DFT results

zinc-blende ZnSe (F-43m, #216), Cl_Se-In_Zn pair by HSE -> pairing energy (isolated defects minus complex) for (Cl_Se–In_Zn)^{2+} from Cl_Se^{+} + In_Zn^{+} -0.58 eV, pairing energy (isolated defects minus complex) for (Cl_Se–In_Zn)^{0} from Cl_Se^{+} + In_Zn^{+} + 2 e⁻ 1.01 eV
rutile SnO2, F_O-H_i pair by HSE (remark: shallow levels aren't counted) -> only stable defect charge 2 e
zircon (ZrSiO4) by r²SCAN -> Si–O nearest-neighbor distance 1.62 angstrom, Zr–O nearest-neighbor distance 2.14 angstrom
rock-salt BaSe (Fm-3m, #225), point defect F_Se by HSE -> charge-state transition level (+/0) referenced to the VBM 2.77 eV, charge-state transition level (+/0) under the CBM 0.04 eV